Computed values

* InGaAsBi [#156]: DFT-HSE06 (remark: without LO-TO splitting) highest phonon wavenumber at q = 0 (without LO–TO splitting) 237 cm-1
* InAl3P2Sb2 [#160], +1.5% biaxial strain in the (0001) plane, other dimensions held: DFT-HSE06 (remark: without LO-TO splitting) highest phonon wavenumber at q = 0 (without LO–TO splitting) 429 cm-1
* HfCd [P4/nmm]: DFT-PBEsol (remark: without LO-TO splitting) highest phonon wavenumber at q = 0 (without LO–TO splitting) 150 cm-1
* alpha-SnTe: PET-OMAD-S (machine-learned potential) (remark: without LO-TO splitting) highest phonon wavenumber at q = 0 (without LO–TO splitting) 32 cm-1; vs experimental value: SnTe (rock salt, Fm-3m): zone-centre TO phonon 3.2 meV (4 K)